Computed values

cesium dititanate (Cs2Ti2O5) [Fdd2]
functional: r²SCAN+U
formation energy from the elements: -2.78 eV atom⁻¹

B1 Li3 O5 Si1 [P21]
functional: r²SCAN
formation energy from the elements: -2.63 eV atom⁻¹

TlLaTe4 [P4/nbm]
functional: r²SCAN+rVV10
formation energy from the elements: -0.91 eV atom⁻¹

Ba1 H2 O10 V2 Zn3 [R-3m]
functional: r²SCAN
formation energy from the elements: -2.18 eV atom⁻¹

Cs2 F6 V1 [Cmcm]
functional: r²SCAN
formation energy from the elements: -3.24 eV atom⁻¹

Ca1 Co1 Ge2 [P21/m]
functional: r²SCAN
formation energy from the elements: -0.42 eV atom⁻¹

PbIF [P4/nmm]
functional: PBE
formation energy from the elements: -1.50 eV atom⁻¹

Mg1 Na6 Se4 [P63mc]
functional: r²SCAN
formation energy from the elements: -1.31 eV atom⁻¹

Ru2 Y1 [P63/mmc]
functional: PBE
formation energy from the elements: -0.30 eV atom⁻¹

Bi2 Mn2 Te5 [P-3m1]
functional: r²SCAN+rVV10
formation energy from the elements: -0.37 eV atom⁻¹

CuNiCl3 [Cmc21]
functional: r²SCAN+U
formation energy from the elements: -0.77 eV atom⁻¹

LaPtAl [P4/nmm]
functional: r²SCAN
formation energy from the elements: -1.09 eV atom⁻¹

B6 Co2 Th1 [Immm]
functional: r²SCAN
formation energy from the elements: -0.44 eV atom⁻¹

Ba1 Co1 O6 Te2 [P21]
functional: r²SCAN+U
formation energy from the elements: -1.65 eV atom⁻¹

Au1 Ni3 Si6 [R-3m]
functional: r²SCAN
formation energy from the elements: -0.34 eV atom⁻¹

Sb3 Sn1 [R-3m]
functional: r²SCAN
formation energy from the elements: 0.01 eV atom⁻¹

lithium silicofluoride (Li2SiF6) [P312]
functional: r²SCANh
formation energy from the elements: -3.40 eV atom⁻¹
expt.: Li2SiF6 (P321): formation enthalpy -2880 kJ/mol (298.15 K)

B1 Cs3 Li1 S4 [C2/m]
functional: PBE
formation energy from the elements: -1.03 eV atom⁻¹

Al1 Be1 Na1 O3 [Cc]
functional: r²SCAN
formation energy from the elements: -2.83 eV atom⁻¹

Mg1 Mn1 O6 Tc2 [R3]
functional: r²SCAN+U
formation energy from the elements: -2.06 eV atom⁻¹

LiMoO2 [C2/c]
functional: r²SCAN
formation energy from the elements: -1.99 eV atom⁻¹

B2 Re1 W1 [Amm2]
functional: r²SCAN
formation energy from the elements: -0.22 eV atom⁻¹

rubidium auride (RbAu) [P63/mmc]
functional: HSEsol
formation energy from the elements: -0.18 eV atom⁻¹

Mn1 Na1 O4 Tl1 [P-3m1]
functional: r²SCAN
formation energy from the elements: -1.47 eV atom⁻¹